| crystal | symmetry | experiment | theory | B_0 [GPa] |
|---|---|---|---|---|
| Mo2N3 | No. 8 | - | r2SCAN | 258 |
| SrBiCuSe3 | P21/m | - | r2SCAN+rVV10 | 49 |
| Tm2Ni3Si5 | No. 72 | - | r2SCAN | 149 |
| SmNiSi2 | No. 63 | - | r2SCAN | 127 |
| C7H11NO3S | No. 9 | - | r2SCAN+rVV10 | 15 |
| Sr4InSnN2 | No. 38 | - | r2SCAN+rVV10 | 45 |
| CaLaIr4Ga4 | No. 123 | - | r2SCAN | 123 |
| Nb3SiN | Cmcm | - | r2SCAN | 240 |
| La2GaP | No. 63 | - | r2SCAN+rVV10 | 64 |
| LaMoO4Br | No. 7 | - | r2SCAN | 70 |
| Ti2Nb3Zn2 | No. 12 | - | r2SCAN | 132 |
| Ca3Pd3Ga8 | No. 71 | - | r2SCAN | 76 |
| Ag8Au2Sn | No. 12 | - | r2SCAN | 104 |
| tungsten ditelluride | No. 160 | - | r2SCAN+rVV10 | 40 |
| BaCO3 | Pmmn | BaCO3 (witherite, Pnma): bulk modulus 50 GPa (isothermal, pressure derivative assumed 4, DAC compression) | r2SCAN | 67 |
| AcSeF | No. 194 | - | r2SCAN | 78 |
| Ba3GeO5 | No. 215 | - | r2SCAN | 77 |
| TiNb(PO4)3 | R3c | - | r2SCAN | 98 |
| TiPdZn | No. 107 | - | r2SCAN | 148 |
| LaMgFe2Al7 | No. 55 | - | r2SCAN | 87 |
| BaSrSnO4 | Cmcm | - | r2SCAN | 117 |
| calcium sulfite | No. 14 | - | r2SCAN | 70 |
| Zr4Au3 | No. 139 | - | r2SCAN | 131 |
| ordered Mg0.5Zn0.5Ag3 | No. 123 | - | r2SCAN | 96 |